DFT results

We ran r2SCAN+rVV10 on the reaction Al-O + HCl → Al-Cl + H-O of one molecule with one Al-O bond in amorphous-phase Zr₂Al₂O₇ (single reactive Al–O bond (1.74 Å, chosen for low TS energy), attacked Al coordinated to 4 O, leaving O coordinated to 2 Al and 1 Zr, making 115° and 129° with the bond, in the post-reaction structure) (remark: a learned potential made the glass; other bonds change too; the molecule splits at another bond first; the attacked bond doesn't fully break) and found that its atoms-in-molecules (AIM) charge on the Al undergoing attack is 2.49 e, its atoms-in-molecules (AIM) net charge of the leaving oxygen is -1.50 e, its net atomic charge of the molecule's Cl from Bader analysis is -0.81 e and its Bader charge on the transferred H atom is 0.65 e. We ran RPBE//r2SCAN+rVV10 on the removal of one surface atom as CuI2(g) on initially bare Cu(111), after adsorbing 13.7 I per nm² (0.66 nm² cell) (remark: not checked against measurements; a rebuilt layer, which a real surface needn't reach; an upper bound; r2SCAN+rVV10's magnetism here may be an artefact) and found that its ΔE_rem (minimum over sites found, any ligands supplied by the surface) is 1.01 eV. When an O atom (bonded to C, and to Al of the surface; O-C 1.24 Å, O-surface Al 1.95 Å) of intact adsorbed dicobalt hexacarbonyl tert-butylacetylene on bare α-Al2O3(0001) (coverage 0.73 per nm²) is calculated with r2SCAN ΔSCF on r2SCAN+rVV10 geometries (remark: not checked against measurements; a bond of the surface opens; less sure, as electrons probably drifted into a level that the hole pulls down), the core-level O 1s binding-energy shift (relative to O bonded to C in gaseous CCTBA) is -1.77 eV and the final-state (screening) part of the O 1s shift (relative to O bonded to C in gaseous CCTBA) is -0.74 eV. We ran DFT-r2SCAN on an O atom (bonded to 3 In and 1 Ga; 2.93 Å from the defect) at an O vacancy (charge +2; the missing O was bonded to 2 In and 1 Ga; nearest metals Ga at 2.0 Å, In at 2.1 Å, In at 2.5 Å, In at 3.0 Å and In at 3.2 Å) in amorphous oxide of In and Ga in the atomic ratio 1:2 (remark: not checked against measurements; a learned potential made the glass; without the cell's charged background, about 0.2 eV higher per unit of positive charge; with the core hole its sign may differ) and found that its ΔEB(O 1s, initial state) with respect to the pristine-film O average is 0.17 eV and its initial-state ΔBE(O 1s) vs. the same atom without the defect is -0.01 eV.